Compound, Symmetry, System, Method, Remark, Result
cubic CoSi, P2_13, "random distribution of interstitial nitrogen, defect-to-lattice-site ratio 3.1:100, initial spin moments aligned parallel", PBEsol, -, average local moment magnitude 0.00 Bohr magnetons; max. abs. site magnetic moment 0.00 Bohr magnetons
cubic ScAl, Pm-3m, "site-exchange disorder, LRO parameter η = 0.00 (η = 1 perfectly ordered, η = 0 random), spins initialized parallel", PBEsol, "the lattice partly rebuilt itself on relaxing; a cell changed shape, which a film might not allow; relaxed without spin", average local moment magnitude 0.00 Bohr magnetons; max. abs. site magnetic moment 0.02 Bohr magnetons
amorphous phase of Ni60Al15O25, -, "melt-quenched, ferromagnetic initial moments", LDA on PBEsol geometries, "its elements have begun to separate, so it may depend on the cell's size; a learned potential made the glass", average absolute local moment 0.35 Bohr magnetons; largest per-atom magnetic moment in magnitude 0.80 Bohr magnetons
amorphous phase of Co50Ti50, -, "melt-quenched, ferromagnetic initial moments", LDA on PBEsol geometries, a learned potential made the glass, average absolute local moment 0.00 Bohr magnetons; largest per-atom magnetic moment in magnitude 0.02 Bohr magnetons